Calculated properties

Formula	System	Functional	Remark	Result
Br-substituted, OH-terminated amorphous Al₂O₃ (rearranged, 5.4 OH nm⁻² replaced)	A = 1.11 nm² per surface cell	rev-vdW-DF2//r2SCAN+rVV10	a rebuilt layer, which a real surface needn't reach; one patch of a glass that a learned potential made	vacuum-level shift ΔE_vac from the unmodified surface, with the slab-interior potential as reference 2.59 eV
OH-terminated amorphous SiO₂ (4.1 OH nm⁻²)	methoxo(methyl)bis(methylcyclopentadienyl)hafnium adsorbed on a full inhibitor layer of trimethoxy(propyl)silane (bound by Si(nPr)(OMe)3 + H* → SiC5H13O2* + CH4O; 2.8 per nm²), slab cell with a surface area of 1.45 nm²	transition-state theory on HSE06-D3(BJ)//r2SCAN+rVV10	not checked against measurements; one patch of a glass that a learned potential made; the slab has a lower form; with estimated vibrations	log10 of the molecular desorption rate constant in s⁻¹ at 150 °C 11.2; log10 of the molecular desorption rate constant in s⁻¹ at 250 °C 12.6
the reaction CH3C(CH3)N* + O* → CH3C(CH2)N* + OH* on Co(0001)	-	RPBE//rev-vdW-DF2	not checked against measurements	ΔEr (each adsorbed species calculated separately) 0.48 eV
gas-phase dissociative ionization e⁻ + WO2(NEtMe)2 → WO(NEtMe)2 + O⁺ + 2 e⁻	-	PBE0-D3(BJ)//ωB97X-D3(BJ)	not checked against measurements	0 K thermochemical threshold energy 20.98 eV